Calculated properties

[TPSS] AlMo₃C₂ MAX phase (remark: doubtful: it includes the strain energy of another functional's geometry): ΔEf = -0.08 eV atom⁻¹
[rev-vdW-DF2] AgAuNiSn (P3m1): ΔEf = 0.12 eV atom⁻¹
[SOGGA] tetragonal Cu₃Hf₄ (I4/mmm): ΔEf = -0.15 eV atom⁻¹
[r²SCAN] tetragonal HgPb₄S₃Se₂ (I4mm): ΔEf = -0.54 eV atom⁻¹
[r²SCAN] orthorhombic SnMnAgSe₄ (Imma) (remark: doubtful): ΔEf = -0.50 eV atom⁻¹
[r2SCAN+rVV10] rhombohedral Sr₂TeI₂ (R-3m): ΔEf = -2.13 eV atom⁻¹
[HSE06+D3(BJ)] NbW3S4Se4 (P-6m2) (remark: doubtful: it includes the strain energy of another functional's geometry): ΔEf = -0.85 eV atom⁻¹
[rSCAN] Ag2Cd3Sn (C2/m): ΔEf = 0.05 eV atom⁻¹
[r2SCAN+D3(BJ)] C26H16S2 (P21/c): ΔEf = -0.03 eV atom⁻¹
[TPSS] tetragonal YLiO₂ (P4/nmm) (remark: doubtful: it includes the strain energy of another functional's geometry): ΔEf = -2.86 eV atom⁻¹
[PET-OMat-S (machine-learned potential)] orthorhombic MoReSe₄ (Cmmm) (remark: doubtful: it relaxed to a cell whose proportions differ from the given one's by over 8%): ΔEf = -0.05 eV atom⁻¹
[PBEsol] rhombohedral In₃B₅P₆As₂ (R3m): ΔEf = -0.02 eV atom⁻¹